Computed values

| crystal | symmetry | case | theory | remark | result |
|---|---|---|---|---|---|
| PrIr2Si | I41/amd | - | r2SCAN meta-GGA | - | formation energy -1.05 eV per atom |
| InGa₇Sb₈ | F4̄3m | Oᵢ center | the study of a defect (r2SCAN+rVV10, against HSE06's band edges) | - | defect's formation energy in mid-gap, under the growth that favours it 1.73 eV; interstitial's formation energy in mid-gap, from its element -1.58 eV |
| monoclinic Nb6C5 | C2/m | - | r2SCAN meta-GGA | - | bulk modulus 275 GPa |
| Na₃GdI₆ | C2 | - | r2SCAN+rVV10 | the magnetic order is undecided | largest atomic moment 7.01 μB; magnetisation 0.22 T; lead of parallel spins over the best other order 0.0 meV per magnetic atom |
| (1 1 1)-oriented Nb₃As surface | Pm3̄n | - | r2SCAN meta-GGA | - | work function 3.72 eV |
| Ba2ScO3F | Immm | - | HSE06 hybrid DFT | - | calculated band gap 4.45 eV |
| (1 1 2̄)-oriented C₆O₁₀N₁₀F₂ surface | P2₁/c | - | r2SCAN+rVV10 | - | surface energy 0.15 J/m² |
| Sr₂Sc₂O₅ | C2/m | Mg_Sc center | r2SCAN, against HSE06's band edges | - | defect's donor level, below the conduction-band bottom 4.20 eV; defect's deepest level, from the nearer band edge 1.06 eV; defect's acceptor level, above the valence-band top 1.06 eV |
| (0 0 1)-oriented YCuSb₂ surface | P4/nmm | - | r2SCAN meta-GGA | - | work function 4.80 eV |
| HfSnNb₂(PO₄)₆ | R3 | - | r2SCANh | - | magnetic moment 0.00 μB per atom |
| Pt₃Cr(SO₄)₄ | P1̄ | - | HSE06 hybrid DFT | - | calculated band gap 3.82 eV |
| IrAl₃₁Sb₈As₂₄ | R3m | - | r2SCAN+rVV10 | - | formation energy -0.44 eV per atom |
| Pt11PS24 | R-3 | - | rev-vdW-DF2 | - | volume 18.3 Å³ per atom |
| (1 0 5)-oriented Mn₄Fe₂Ga₃ surface | I4/mmm | - | r2SCAN meta-GGA | - | surface energy 1.44 J/m² |
| Rb₄SCl₂ | I4₁/amd | - | r2SCAN+rVV10 | - | formation energy -1.79 eV per atom |
| ReMnIr₆ | P4/mmm | - | r2SCAN meta-GGA | - | mean energy of a set of vacancies 2.37 eV |
| Nb3N2 | R-3c | - | r2SCAN+rVV10 | - | elongation of the equilibrium shape 1.13; flatness of the equilibrium shape 1; mean surface energy of the equilibrium shape 2.66 J/m²; formation energy of a 5 nm particle -0.937 eV per atom; sphericity of the equilibrium shape 0.95 |
| YMnCo₃B | P6/mmm | - | r2SCAN meta-GGA | - | elongation of the equilibrium shape 1.04; flatness of the equilibrium shape 1; share of the equilibrium shape on its main form of face 43 %; mean surface energy of the equilibrium shape 2.06 J/m²; formation energy of a 5 nm particle -0.058 eV per atom; sphericity of the equilibrium shape 0.97 |
| Ag₁₂Zn₁₂In₁₁IrSe₃₆ | P1 | - | r2SCAN+rVV10 | - | largest atomic moment 0.84 μB; magnetisation 0.00 T; lead of parallel spins over the best other order -2 meV per magnetic atom |
| Sr₃InCrO₆ | R3̄c | - | r2SCAN meta-GGA | - | bulk modulus 120 GPa |
| Ac₇Rh₅ | Cmcm | - | r2SCAN meta-GGA | - | formation energy -0.62 eV per atom |
| GdCrO₄ zircon | - | - | r2SCAN+U | - | shear modulus 46 GPa; Young's modulus 124 GPa |
| (1 1 4)-oriented Hf₄NiGe₄ surface | C2/m | non-spin-polarized | r2SCAN meta-GGA | - | work function 4.39 eV |
| LaCo₄Ni | P6̄m2 | - | r2SCAN meta-GGA | - | magnetic moment 1.09 μB per atom |